First-principles data

optB86b-vdW+U predicts that U3O8 (P-62m) (started as P-62m) (remark: doubtful: it includes the strain energy of another functional's geometry) has a total energy with respect to the Cmmm structure of 66.14 meV atom⁻¹. HSE12s predicts that rhombohedral La4PTe3 (R-3m, rhombohedral) (remark: doubtful: it includes the strain energy of another functional's geometry) has a total energy with respect to the Cmmm structure of 8.98 meV atom⁻¹. SevenNet-0 (machine-learned potential) gives SrLaVO4 (Cmcm) a total energy with respect to the Cmmm structure of 2.95 meV atom⁻¹. RPA@r²SCAN predicts that orthorhombic TlZr5 (Amm2, orthorhombic) has a total energy with respect to the Cmmm structure of 59.18 meV atom⁻¹. DFT (LDA) gives CrCo5 (P4/mmm) (remark: doubtful: it includes the strain energy of another functional's geometry) a total energy with respect to the Cmmm structure of 33.11 meV atom⁻¹. DFT-HSE06 predicts that hexagonal Ni5Zn (P-62m, hexagonal) (remark: doubtful: it includes the strain energy of another functional's geometry) has a total energy with respect to the Cmmm structure of 55.60 meV atom⁻¹. rSCAN gives orthorhombic NbSi (Amm2, orthorhombic) (remark: doubtful: it includes the strain energy of another functional's geometry) a total energy with respect to the Cmmm structure of -13.46 meV atom⁻¹. DFT (LDA) predicts that CuPt-type GaInAs2 (remark: doubtful: it includes the strain energy of another functional's geometry) has a total energy with respect to the Cmmm structure of -401.5 meV atom⁻¹. DFT-HSE06 predicts that tetragonal YMg5 (P4/mmm, tetragonal) (remark: doubtful: it includes the strain energy of another functional's geometry) has a total energy with respect to the Cmmm structure of 9.36 meV atom⁻¹.